Task: estimate the PBE0-D3(BJ) result for the gas-phase reaction Ni(tfac)2 → Ni(tfac) + tfac (tfac: trifluoroacetylacetonato) (remark: a ground state's spin is unsure).
Answer: R(Ni-O_LG) in the reactant, LG = leaving group 1.859 Å, sum of Wiberg-Mayer bond orders to the leaving ligand 0.73, total Bader charge of the departing ligand in the reactant complex -0.60 e and electronic dissociation energy to frozen fragments 448 kJ mol⁻¹